Formula, Space group, Method, Remark, Enthalpy of mixing ΔH_mix from the P21/m end members Ca2ZnNAs and Cd2ZnNAs [meV atom⁻¹]
Zn2Cd3CaN2As2, "Pm, no. 6", PBEsol, doubtful: the cell and its end members may not have kept one structure, -24.59